Computed values

RbIn2NpBr6 in R3 was studied in r²SCAN+U, where its n(Np 5f) per atom summed over filled states equals 4.2, its DOS-weighted average of E − E_VBM over occupied Np 5f states equals -0.37 eV, its n(Br 4p) per atom summed over filled states equals 5.4 and its DOS-weighted average of E − E_VBM over occupied Br 4p states equals -2.45 eV.